Within DFT-PBEsol, the neutral $\mathrm{Zn_{Cu}}$ defect in H$_6$Cu$_3$ZnO$_6$Cl$_2$ (space group P$\bar{3}$m1, trigonal) (supercell of 36 atoms) is found to have a net spin magnetization integrated over the cell of 5 μB and a largest on-site spin moment of 0.634 μB.
Within MS1, a neutral K-on-In antisite in K2NaInAs2 (space group C2/c) (24-atom cell) (remark: doubtful: the moment doesn't fit the electron count, so bands are partly filled on this k-mesh) is found to have a net spin magnetization integrated over the cell of 1.702 μB and a largest on-site spin moment of 0.184 μB.
Within LAK, the $\mathrm{As_{Se}}$ defect in Ag$_3$TeSe$_3$Br (space group R3m, rhombohedral) (1 out of 12) is found to have a net spin magnetization integrated over the cell of 1 μB and a largest on-site spin moment of 0.304 μB.
Within optPBE-vdW, the $\mathrm{O_{F}}$ defect (site 2 of 2) in Ag$_2$MnF$_6$ (space group C2/m, monoclinic) (16.7% O substitution) is found to have a net spin magnetization integrated over the cell of 2 μB and a largest on-site spin moment of 2.367 μB.